a-SiO2 with 4.1 OH/nm², reaction O-SiMe(OMe)2* + H2O → O-SiMe(OH)(OMe)* + MeOH (co-reactant's ligand exchange; following O-H* + SiMe(OMe)3 → O-SiMe(OMe)2* + MeOH; the grafted Si is bonded to one O of the surface), 1.45 nm² cell by rev-vdW-DF2//r2SCAN+rVV10 (remark: not checked against measurements; one patch of a glass that a learned potential made) => adsorption energy before reaction (negative if bound) -0.48 eV, reaction energy (from the separated reactants to the separated products) 0.24 eV, reaction energy (from the separated reactants to the separated products, at the best site found) -0.03 eV, reaction energy (from the separated reactants to the adsorbed products, before desorption) -0.17 eV, desorption energy of the gaseous product 0.41 eV
amorphous InGaZnO4 of low density (5.24 g/cm³), In atom (bonded to 5 O; to 6 O without the defect; 2.49 Å from the defect) at an O vacancy holding one H (charge +1; as H on metal; the missing O was bonded to 2 In, 1 Ga and 1 Zn; nearest metals Ga at 1.8 Å, Zn at 2.0 Å, In at 2.5 Å, In at 3.1 Å and In at 3.7 Å) by r2SCAN meta-GGA (remark: such values missed their lab check, which had only other elements; a learned potential made the glass) => quadrupole coupling C_Q of ¹¹⁵In -279 MHz, field-gradient asymmetry η 0.17
Ru [Fm-3m], Ru-site Sn at the (111) ISF, relative to its site in the bulk by r2SCAN (VASP) (remark: not checked against measurements; the reference site may not be converged) => site energy (1.1 Å from the fault's middle, in hexagonal stacking) 0.775 eV, site energy (3.2 Å from the fault's middle, in cubic stacking) 0.221 eV, site energy (5.4 Å from the fault's middle, in cubic stacking) -0.073 eV, site energy (9.8 Å from the fault's middle, in cubic stacking) -0.050 eV
unsupported 6-cation-layer HfO2 (100) slab cleaved from the monoclinic P21/c phase, with 1 × (O replaced by 2 Cl) on each face per 27 Å² cell by r2SCAN+rVV10 (remark: not checked against measurements) => surface energy (mean of both faces, relative to the crystal and free HCl and H2O at 0 K) 1.26 J/m2, energy relative to the bulk monoclinic (P21/c) phase and free HCl and H2O at 0 K 356.8 meV per cation, energy change from the bare film (per O replaced by 2 Cl, taking up HCl and giving off H2O, negative if favorable) -1.598 eV, magnitude of the difference between its faces' vacuum levels 0.00 eV, change in ionisation energy from the bare film (from the bulk band edge, mean of both faces) 0.68 eV